First-principles data

[GGA-PBEsol] Fe6AlCd (P-4m2, #115), 2 + 2 superlattice: net magnetic moment = 1.64 μB per atom